At the r²SCAN+rVV10 level, La4IrSe2S (P2/m) shows an optical reflectivity R at 450 nm of 32 %, an optical reflectivity R at 550 nm of 24 %, an optical reflectivity R at 633 nm of 20 % and an optical reflectivity R at 650 nm of 22 %.
At the r²SCAN level, Y8P4S3 (C2/m) shows an optical reflectivity R at 450 nm of 24 %, an optical reflectivity R at 550 nm of 18 %, an optical reflectivity R at 633 nm of 27 % and an optical reflectivity R at 650 nm of 31 %.